First-principles data

A surface Ir atom (bonded to 9 Ir, and to O of the adsorbate; level with the adsorbate-free surface's top heavy atom; one of 2 alike) beside intact adsorbed CF3COOH on clean Ir(111) (areal coverage of 0.98 per square nanometer) was studied in r2SCAN+rVV10, where its shortest Ir–Ir bond length equals 2.65 angstrom, its d_max(Ir–Ir) equals 2.79 angstrom and its interatomic distance of the Ir-O bond (substrate to adsorbate) equals 2.18 angstrom.